Computed values

monoclinic Pd2Sr3Ge4 (C2/m, no. 12) by r²SCAN => Sr 4d contribution to N(E_F) in states per eV per Sr atom 0.32, Pd 4d contribution to N(E_F) in states per eV per Pd atom 0.24, Ge 4s contribution to N(E_F) in states per eV per Ge atom 0.030, Ge 4p contribution to N(E_F) in states per eV per Ge atom 0.42
LiIrAl2 (Fm-3m) by r²SCAN => Ir 5d contribution to N(E_F) in states per eV per Ir atom 0.47, Al 3p contribution to N(E_F) in states per eV per Al atom 0.40
cubic V6SiSb (Pm-3, no. 200) by r²SCAN => V 3d contribution to N(E_F) in states per eV per V atom 1.25, Si 3p contribution to N(E_F) in states per eV per Si atom 0.12, Sb 5s contribution to N(E_F) in states per eV per Sb atom 0.011, Sb 5p contribution to N(E_F) in states per eV per Sb atom 0.092
cubic IrCeRa2O6 (Fm-3m, no. 225) by r²SCAN => Ra 6d contribution to N(E_F) in states per eV per Ra atom 0.051, Ce 5d contribution to N(E_F) in states per eV per Ce atom 0.051, Ce 4f contribution to N(E_F) in states per eV per Ce atom 0.48, Ir 5d contribution to N(E_F) in states per eV per Ir atom 2.15, O 2p contribution to N(E_F) in states per eV per O atom 0.20
tetragonal Zr4CN (I4_1md, no. 109) by r²SCAN => Zr 4d contribution to N(E_F) in states per eV per Zr atom 0.77, C 2p contribution to N(E_F) in states per eV per C atom 0.13, N 2p contribution to N(E_F) in states per eV per N atom 0.076
monoclinic GaAu8Mn2 (C2/m, no. 12) by r²SCAN => Mn 3d contribution to N(E_F) in states per eV per Mn atom 0.28, Au 5d contribution to N(E_F) in states per eV per Au atom 0.070, Ga 4s contribution to N(E_F) in states per eV per Ga atom 0.11, Ga 4p contribution to N(E_F) in states per eV per Ga atom 0.41
CaAg4P2 (R-3m) by r²SCAN => Ca 3d contribution to N(E_F) in states per eV per Ca atom 0.096, Ag 4d contribution to N(E_F) in states per eV per Ag atom 0.015, P 3p contribution to N(E_F) in states per eV per P atom 0.11
trigonal Be8OsMo3 (P3m1, no. 156) by r²SCAN => Mo 4d contribution to N(E_F) in states per eV per Mo atom 0.61, Os 5d contribution to N(E_F) in states per eV per Os atom 0.50
orthorhombic Al6Cu2Ni (Immm, no. 71) by r²SCAN => Ni 3d contribution to N(E_F) in states per eV per Ni atom 0.29, Cu 3d contribution to N(E_F) in states per eV per Cu atom 0.057, Al 3p contribution to N(E_F) in states per eV per Al atom 0.33
tetragonal CuPt14W (P4/mmm, no. 123) by r²SCAN => W 5d contribution to N(E_F) in states per eV per W atom 0.91, Pt 5d contribution to N(E_F) in states per eV per Pt atom 1.06, Cu 3d contribution to N(E_F) in states per eV per Cu atom 0.42
hexagonal Mg15Sc (P-6m2, no. 187) by r²SCAN => Sc 3d contribution to N(E_F) in states per eV per Sc atom 2.00
orthorhombic Sn3As (Pmm2, no. 25) by r2SCAN+rVV10 => Sn 5s contribution to N(E_F) in states per eV per Sn atom 0.066, Sn 5p contribution to N(E_F) in states per eV per Sn atom 0.32, As 4s contribution to N(E_F) in states per eV per As atom 0.024, As 4p contribution to N(E_F) in states per eV per As atom 0.34
monoclinic Ni4Ti2ZrP4 (Pm, no. 6) by r²SCAN => Zr 4d contribution to N(E_F) in states per eV per Zr atom 0.27, Ti 3d contribution to N(E_F) in states per eV per Ti atom 0.43, Ni 3d contribution to N(E_F) in states per eV per Ni atom 0.19, P 3p contribution to N(E_F) in states per eV per P atom 0.066
tetragonal Ac2H5 (I4_1/amd, no. 141) by r²SCAN => Ac 6d contribution to N(E_F) in states per eV per Ac atom 0.35, Ac 5f contribution to N(E_F) in states per eV per Ac atom 0.072, H 1s contribution to N(E_F) in states per eV per H atom 0.006
monoclinic Au2La5 (C2/c, no. 15) by r²SCAN => La 5d contribution to N(E_F) in states per eV per La atom 1.04, La 4f contribution to N(E_F) in states per eV per La atom 0.12, Au 5d contribution to N(E_F) in states per eV per Au atom 0.070
tetragonal La4CaTe5 (I4/mmm, no. 139) by r2SCAN+rVV10 => Ca 3d contribution to N(E_F) in states per eV per Ca atom 0.22, La 5d contribution to N(E_F) in states per eV per La atom 1.03, La 4f contribution to N(E_F) in states per eV per La atom 0.23, Te 5s contribution to N(E_F) in states per eV per Te atom 0.003, Te 5p contribution to N(E_F) in states per eV per Te atom 0.070
hexagonal GaY4N3 (P6_3/mmc, no. 194) by r²SCAN => Y 4d contribution to N(E_F) in states per eV per Y atom 0.31, Ga 4s contribution to N(E_F) in states per eV per Ga atom 0.032, Ga 4p contribution to N(E_F) in states per eV per Ga atom 0.38, N 2p contribution to N(E_F) in states per eV per N atom 0.024
La3ZrP5 (P63/mcm) by r²SCAN => La 5d contribution to N(E_F) in states per eV per La atom 0.069, La 4f contribution to N(E_F) in states per eV per La atom 0.049, Zr 4d contribution to N(E_F) in states per eV per Zr atom 0.17, P 3p contribution to N(E_F) in states per eV per P atom 0.31
tetragonal AuCu2Zr2 (P4/mbm, no. 127) by r²SCAN => Zr 4d contribution to N(E_F) in states per eV per Zr atom 1.50, Cu 3d contribution to N(E_F) in states per eV per Cu atom 0.17, Au 5d contribution to N(E_F) in states per eV per Au atom 0.12
tetragonal Zn3Pt4ScLa2 (P-4m2, no. 115) by r²SCAN => La 5d contribution to N(E_F) in states per eV per La atom 0.77, La 4f contribution to N(E_F) in states per eV per La atom 0.10, Sc 3d contribution to N(E_F) in states per eV per Sc atom 0.77, Pt 5d contribution to N(E_F) in states per eV per Pt atom 0.15, Zn 3d contribution to N(E_F) in states per eV per Zn atom 0.009
rhombohedral Fe6Mn6GeSi3 (R-3m, no. 166) by r²SCAN => Mn 3d contribution to N(E_F) in states per eV per Mn atom 0.38, Fe 3d contribution to N(E_F) in states per eV per Fe atom 0.65, Ge 4s contribution to N(E_F) in states per eV per Ge atom 0.012, Ge 4p contribution to N(E_F) in states per eV per Ge atom 0.12, Si 3p contribution to N(E_F) in states per eV per Si atom 0.087
ErIr2Si2 (I4/mmm) by r²SCAN => Er 5d contribution to N(E_F) in states per eV per Er atom 0.54, Ir 5d contribution to N(E_F) in states per eV per Ir atom 0.30, Si 3p contribution to N(E_F) in states per eV per Si atom 0.19
orthorhombic Cu3PtLa2 (Fmmm, no. 69) by r²SCAN => La 5d contribution to N(E_F) in states per eV per La atom 1.27, La 4f contribution to N(E_F) in states per eV per La atom 0.12, Pt 5d contribution to N(E_F) in states per eV per Pt atom 0.20, Cu 3d contribution to N(E_F) in states per eV per Cu atom 0.095
cubic ZrSc3N3 (I-43m, no. 217) by r²SCAN => Sc 3d contribution to N(E_F) in states per eV per Sc atom 0.42, Zr 4d contribution to N(E_F) in states per eV per Zr atom 0.90, N 2p contribution to N(E_F) in states per eV per N atom 0.052